## AlCrO₆U (P3̄1c)
r2SCAN+U results
electron effective mass: 50.00 electron masses

## AgAlF₆Mg (P3̄1c)
r²SCAN results
electron effective mass: 0.61 electron masses